Simulation summary

* ordered W₀.₅Mo₀.₅O₃, isolated sheet, +2.4% uniaxial strain along a shortest lattice vector, other dimensions held: PW91 computed lowest direct bandgap 1.867 eV
* monoclinic ScAlO₃ (scandium aluminate) (C2/m), +3% biaxial strain in the (001) plane: rigid-ion Morse (force field) energy relative to the unstrained structure 21.00 meV/atom, ⟨σ_∥⟩ (tension positive) 9.953 GPa